Computed values

orthorhombic MgCaBaP2 (space group Cmc2_1, no. 36), pair: Ba Ca / PET-MAD, in a cluster expansion on structures that the potential relaxed and DFT didn't / disordering temperature by a learned potential's cluster expansion: 3660 K / ordering energy by a learned potential's cluster expansion: 91 meV per atom
Lu3Ni6Al2 (space group Im-3m), pair: Al Ni / PET-OMATPES, in a cluster expansion on structures that the potential relaxed and DFT didn't / disordering temperature by a learned potential's cluster expansion: 2700 K / share of antisites at 1000 K by a learned potential's cluster expansion: 0.2 % / ordering energy by a learned potential's cluster expansion: 98 meV per atom
tetragonal PdNiGe (space group P4/nmm, no. 129), pair: Ni Pd / PET-OMATPES, in a cluster expansion on structures that the potential relaxed and DFT didn't / disordering temperature by a learned potential's cluster expansion: 3320 K / share of antisites at 1000 K by a learned potential's cluster expansion: 0.8 % / ordering energy by a learned potential's cluster expansion: 131 meV per atom
Ga2SiS (space group I-42d), pair: S Si / PET-MAD, in a cluster expansion on structures that the potential relaxed and DFT didn't / disordering temperature by a learned potential's cluster expansion: 1010 K / temperature of full disorder by a learned potential's cluster expansion: 1030 K / share of antisites at 1000 K by a learned potential's cluster expansion: 29.9 % / ordering energy by a learned potential's cluster expansion: 62 meV per atom